DLPNO-CCSD(T)/CBS//B3LYP-D4 plus ωB97M-V/SMD solvation run on the aqueous cleavage of the Si-H bond of Si(GeH3)F2-H (a cluster model of SiGe) by OH⁻, 3 further explicit waters, etchant at 1 mol/L, an alternative to the lowest path found, associative path (remark: this method missed its lab check; rough, as a constrained structure stands in for a saddle) finished: Gibbs energy of activation at 25 °C taken as the largest increase from the reactants or any preceding minimum = 90.0 kJ/mol
HSE06 on r2SCAN+rVV10 geometries run on GaN:Zn,Si (4.17 and 4.17 cat%, respectively), layered hexagonal structure with the layers fixed flat, zero pressure, one Ga₄₄Zn₂Si₂N₄₈ SQS (remark: not checked against measurements) finished: relative energy with respect to the wurtzite phase = 486.6 meV per formula unit
ωB97M-V//ωB97X-D3(BJ) run on gas-phase dissociation Ru(OMe)⁻ → Ru + OCH3⁻ (remark: not checked against measurements; unsure, as CCSD(T) disagrees; a ground state's spin is unsure; an atom's spin-orbit lowering may be too small) finished: dissociation energy D_0 = 2.25 eV
LDA + Kubo-Greenwood on PBEsol geometries run on AlTi (P4/mmm), random distribution of aluminum vacancies, mean over directions with stationary atoms, defect-to-lattice-site ratio 11.8:100, or 24% of the aluminum positions (remark: not checked against measurements; the lattice partly rebuilt itself on relaxing; a cell changed shape, which a film might not allow) finished: electrical resistivity in the T → 0 limit = 186 μΩ-cm, residual resistivity per unit defect concentration = 16 μΩ cm per % of sites
ωB97M-V//ωB97X-D3(BJ) run on gaseous VOBr, name: bromooxovanadium finished: ΔE_relax (cation, neutral geometry → cation geometry) = -0.60 eV, energy change on structural relaxation of the anion after vertical electron attachment = -0.14 eV
HSE06 on r2SCAN+rVV10 geometries run on 180-degree domain wall lying in the (100) plane of tetragonal PbTi₀.₈₃₃Hf₀.₁₆₇O₃, one randomly disordered 180-site structure (remark: not checked against measurements) finished: DW energy = 175 mJ/m²
DD-r2SCAN run on α-quartz SiO2 (P3221), B on Si's site next to B on Si's site, in its lowest form at each charge (remark: the pair may not be bound; not checked against measurements) finished: lowest principal elastic dipole moment at charge -2 and EF = Ev (positive sign: defect expands the lattice) = -9.3 eV, middle eigenvalue of the elastic dipole tensor, charge state -2, EF at the valence band maximum (positive for lattice expansion) = -7.6 eV, most positive principal value of the elastic dipole tensor for charge state -2, Fermi level pinned at the VBM (positive for an expansive defect) = -3.7 eV
r2SCAN+rVV10 run on amorphous phase of As₂Se₃, reaction As-Se + H2O → As-OH + H-Se of one molecule with one As-Se bond, for one representative 2.43 Å As–Se bond, attacked As coordinated by 3 Se, leaving Se by 2 As, As–Se–As angle 98° (remark: this method missed its lab check on reaction energies; a learned potential made the glass) finished: E(product) − E(empty glass) − E(free molecule) = 0.71 eV